Simulation summary

Task: estimate the r2SCAN result for IrGe (iridium germanide) (Pnma).
Answer: plasma energy 5.1 eV, root mean square Fermi speed 0.55 ×10⁶ m/s, coupling weighted logarithmic mean phonon energy 9.7 meV, coupling weighted root mean square phonon energy 14 meV, lambda times mean square phonon energy 160 meV² and phonon energy below which half of lambda lies 8.9 meV

Q: What does r2SCAN give for AgGaSeS (Cc)?
A: The elastic constant (C44) is 23.0 GPa, the elastic constant (C55) is 23.5 GPa, the elastic constant (C66) is 14.0 GPa, the elastic constant (C15) is -6.1 GPa, the elastic constant (C25) is 1.0 GPa and the elastic constant (C35) is -3.7 GPa.

Q: What does r²SCAN and HSE06 give for MnC4N6 (manganese(II) dicyanamide) (P4_2/mnm)?
A: The highest polar longitudinal frequency is 2342 cm-1.

Q: What does r2SCAN give for rhombohedral samarium oxyfluoride (at 300 kelvin)?
A: The median free path (heat carriers) is 28 nm, the median speed (heat carriers) is 2.9 km/s and the median lifetime (heat carriers) is 9.6 ps.